Simulation summary

| formula | case | method | remark | result |
|---|---|---|---|---|
| OH-terminated amorphous SiO₂ (4.1 OH nm⁻²) | etch step (*O)2SiF2 + CH3F(g) → (*O)SiF3 + *OCH3 (CH3F breaking the Si-O back bond; once the site has reacted with 1 HF), site: Si, initial bonds: F 1.57 Å, F 1.58 Å, O 1.60 Å, O 1.61 Å, bond broken: 1.61 Å, cell area: 1.45 nm² | r2SCAN+rVV10 | one patch of a glass that a learned potential made; one site of one small amorphous model; the surface is metastable, as it has a lower form; charges from the smooth valence density | Bader charge on the reacting Si in the TS 3.29 e; Bader charge on the reacting O in the TS -1.51 e; Bader charge on the reacting C in the TS 0.06 e; Bader charge on the reacting F in the TS -0.77 e |
| β-Si₃N₄(0001) with a mixed termination of Si-H at 6.0 nm⁻² and NH at 6.0 nm⁻² | reaction Si-H* + aniline → Si-NHPh* + H2, lateral cell area: 1.50 nm² | r2SCAN+rVV10 | - | Bader charge on the reacting Si atom in the transition state 3.15 e; Bader charge on the reacting N atom in the transition state -1.40 e |